{"compound": "the gas-phase ion-pair formation e⁻ + AlMe3(NH3) → AlMe2(NH3)⁺ + CH3⁻ + e⁻", "method": "r2SCAN-D4//ωB97X-D3(BJ)", "remark": "not checked against measurements", "thermochemical threshold energy at 0 K [eV]": 8.51}
{"compound": "gas-phase dissociative ionization e⁻ + c-C4H7F → C4H6F (SMILES F[C]1CCC1) + H⁺ + 2 e⁻", "system": "parent molecule: fluorocyclobutane", "method": "B2GP-PLYP-D3(BJ)//ωB97X-D3(BJ)", "remark": "this method's mean absolute error is over its lab check's limit", "thermochemical threshold energy at 0 K [eV]": 17.71}
{"compound": "dissociative electron ionisation of an isolated AsOI molecule giving neutral AsO, I⁺ and 2 outgoing electrons", "method": "r2SCAN-D4//ωB97X-D3(BJ)", "remark": "not checked against measurements", "thermochemical threshold energy at 0 K [eV]": 12.72}
{"compound": "the gas-phase ion-pair formation e⁻ + SiH3(nBu) → SiH2(nBu)⁺ + H⁻ + e⁻", "method": "B2GP-PLYP-D3(BJ)//ωB97X-D3(BJ)", "remark": "not checked against measurements", "thermochemical threshold energy at 0 K [eV]": 9.98}
{"compound": "the gas-phase dissociative ionization e⁻ + BiPh → Bi⁺ + Ph + 2 e⁻", "method": "PBE0-D3(BJ)//ωB97X-D3(BJ)", "remark": "not checked against measurements; an atom's spin-orbit lowering may be too small", "thermochemical threshold energy at 0 K [eV]": 9.65}
{"compound": "e + AsFBr → Br + AsF+ + 2e (dissociative ionization, gas phase)", "method": "B2GP-PLYP-D3(BJ)//ωB97X-D3(BJ)", "remark": "not checked against measurements", "thermochemical threshold energy at 0 K [eV]": 11.98}
{"compound": "the gas-phase dissociative electron attachment e⁻ + Nb(NMe2)5 → Nb(NMe2)4⁻ + NMe2", "method": "B2GP-PLYP-D3(BJ)//ωB97X-D3(BJ)", "remark": "not checked against measurements; a ground state's spin is unsure", "thermochemical threshold energy at 0 K [eV]": 2.71}
{"compound": "gas-phase ion-pair formation e⁻ + RhCp(NMe3) → RhCp⁻ + NMe3⁺ + e⁻", "method": "PBE0-D3(BJ)//ωB97X-D3(BJ)", "remark": "not checked against measurements", "thermochemical threshold energy at 0 K [eV]": 8.06}
{"compound": "the gas-phase dissociative electron attachment e⁻ + RhH(PF3)3 → Rh(PF3)3⁻ + H", "method": "r2SCAN-D4//ωB97X-D3(BJ)", "remark": "not checked against measurements", "thermochemical threshold energy at 0 K [eV]": -0.09}
{"compound": "gas-phase dissociative electron attachment e⁻ + Co(CO)2(NO)(NCMe) → Co(CO)2(NO)⁻ + MeCN", "system": "NCMe: acetonitrile", "method": "B2GP-PLYP-D3(BJ)//ωB97X-D3(BJ)", "remark": "not checked against measurements", "thermochemical threshold energy at 0 K [eV]": -0.58}
{"compound": "gas-phase dissociative electron attachment e⁻ + SiMe2 → SiMe + CH3⁻", "method": "ωB97M-V//ωB97X-D3(BJ)", "remark": "not checked against measurements", "thermochemical threshold energy at 0 K [eV]": 3.17}
{"compound": "dissociative electron attachment to gas-phase CH2Cl yielding CH2⁻ + Cl", "method": "ωB97M-V//ωB97X-D3(BJ)", "remark": "not checked against measurements", "thermochemical threshold energy at 0 K [eV]": 3.45}
{"compound": "gas-phase ion-pair formation e⁻ + AlMe2(SiMe3) → AlMe2⁺ + SiMe3⁻ + e⁻", "method": "PBE0-D3(BJ)//ωB97X-D3(BJ)", "remark": "not checked against measurements", "thermochemical threshold energy at 0 K [eV]": 8.30}
{"compound": "gas-phase dissociative ionization e⁻ + c-C5F8 → C5F7⁺ (SMILES F[C]1C(F)=C(F)C(F)(F)C1(F)F) + F + 2 e⁻", "system": "parent molecule: octafluorocyclopentene", "method": "B2GP-PLYP-D3(BJ)//ωB97X-D3(BJ)", "remark": "this method's mean absolute error is over its lab check's limit", "thermochemical threshold energy at 0 K [eV]": 13.05}
{"compound": "gas-phase dissociative electron attachment e⁻ + OsMe → Os⁻ + CH3", "method": "B2GP-PLYP-D3(BJ)//ωB97X-D3(BJ)", "remark": "not checked against measurements", "thermochemical threshold energy at 0 K [eV]": 1.59}
{"compound": "gas-phase dissociative ionization e⁻ + S(OMe)2 → S(OMe)⁺ + OCH3 + 2 e⁻", "method": "PBE0-D3(BJ)//ωB97X-D3(BJ)", "remark": "not checked against measurements", "thermochemical threshold energy at 0 K [eV]": 11.41}
{"compound": "gas-phase dissociative ionization e⁻ + InMe(dmae) → In(dmae)⁺ + CH3 + 2 e⁻", "system": "dmae: 2-dimethylaminoethoxo", "method": "r2SCAN-D4//ωB97X-D3(BJ)", "remark": "not checked against measurements", "thermochemical threshold energy at 0 K [eV]": 8.12}
{"compound": "gas-phase dissociative electron attachment e⁻ + HfCl(OMe)2 → HfCl(OMe) + OCH3⁻", "method": "PBE0-D3(BJ)//ωB97X-D3(BJ)", "remark": "not checked against measurements; the spin-orbit correction may lower a closed shell slightly too much", "thermochemical threshold energy at 0 K [eV]": 3.69}
{"compound": "reaction AlH3(thf)(g) + e⁻ → AlH3⁻(g) + THF(g)", "system": "thf: tetrahydrofuran", "method": "PBE0-D3(BJ)//ωB97X-D3(BJ)", "remark": "not checked against measurements", "thermochemical threshold energy at 0 K [eV]": 0.55}
{"compound": "electron-attachment-induced cleavage of vapor-phase AsO2F into neutral AsO2 and the atomic fluorine anion", "method": "CCSD(T)//ωB97X-D3(BJ)", "remark": "not checked against measurements", "thermochemical threshold energy at 0 K [eV]": 0.61}
{"compound": "gas-phase dissociative ionization e⁻ + Ge(OH)(OtBu) → Ge(OH) + OtBu⁺ (rearranged) + 2 e⁻", "method": "B2GP-PLYP-D3(BJ)//ωB97X-D3(BJ)", "remark": "not checked against measurements", "thermochemical threshold energy at 0 K [eV]": 9.95}
{"compound": "gas-phase dissociative ionization e⁻ + Cu(NMe2) → Cu⁺ + NMe2 + 2 e⁻", "method": "CCSD(T)//ωB97X-D3(BJ)", "remark": "not checked against measurements", "thermochemical threshold energy at 0 K [eV]": 9.84}
{"compound": "gas-phase dissociative ionization e⁻ + AsH2Et → AsHEt⁺ + H + 2 e⁻", "method": "ωB97M-V//ωB97X-D3(BJ)", "remark": "not checked against measurements", "thermochemical threshold energy at 0 K [eV]": 10.95}
{"compound": "dissociative electron ionisation of an isolated TiFCl molecule giving neutral TiF, Cl⁺ and 2 outgoing electrons", "method": "B2GP-PLYP-D3(BJ)//ωB97X-D3(BJ)", "remark": "not checked against measurements", "thermochemical threshold energy at 0 K [eV]": 17.88}
{"compound": "reaction HfH2F(g) + e⁻ → HfHF⁺(g) + H⁻(g) + e⁻", "method": "ωB97M-V//ωB97X-D3(BJ)", "remark": "not checked against measurements; a structure keeps a stray imaginary mode", "thermochemical threshold energy at 0 K [eV]": 9.62}
{"compound": "the gas-phase ion-pair formation e⁻ + InF(OH) → InF⁺ + OH⁻ + e⁻", "method": "PBE0-D3(BJ)//ωB97X-D3(BJ)", "remark": "not checked against measurements", "thermochemical threshold energy at 0 K [eV]": 9.82}
{"compound": "gas-phase dissociative electron attachment e⁻ + RhMe → Rh + CH3⁻", "method": "ωB97M-V//ωB97X-D3(BJ)", "remark": "not checked against measurements; a ground state's spin is unsure; an atom's spin-orbit lowering may be too small", "thermochemical threshold energy at 0 K [eV]": 2.39}
{"compound": "the gas-phase dissociative ionization e⁻ + ReO2F → ReOF⁺ + O + 2 e⁻", "method": "B2GP-PLYP-D3(BJ)//ωB97X-D3(BJ)", "remark": "not checked against measurements", "thermochemical threshold energy at 0 K [eV]": 16.37}
{"compound": "dissociative electron ionisation of an isolated SiFBrI molecule giving neutral SiBrI, F⁺ and 2 outgoing electrons", "method": "PBE0-D3(BJ)//ωB97X-D3(BJ)", "remark": "not checked against measurements", "thermochemical threshold energy at 0 K [eV]": 22.09}
{"compound": "e + IrF3Cl → Cl + IrF3+ + 2e (dissociative ionization, gas phase)", "method": "CCSD(T)//ωB97X-D3(BJ)", "remark": "not checked against measurements; includes a large, rough spin-orbit shift; a ground state's spin is unsure", "thermochemical threshold energy at 0 K [eV]": 13.66}
{"compound": "gas-phase dissociative ionization e⁻ + Al(tBu)Cl2 → AlCl2 + tBu⁺ + 2 e⁻", "method": "r2SCAN-D4//ωB97X-D3(BJ)", "remark": "not checked against measurements", "thermochemical threshold energy at 0 K [eV]": 9.43}
{"compound": "gas-phase dissociative ionization e⁻ + Nb(NtBu)F → NbF⁺ + NtBu + 2 e⁻", "method": "r2SCAN-D4//ωB97X-D3(BJ)", "remark": "not checked against measurements", "thermochemical threshold energy at 0 K [eV]": 12.65}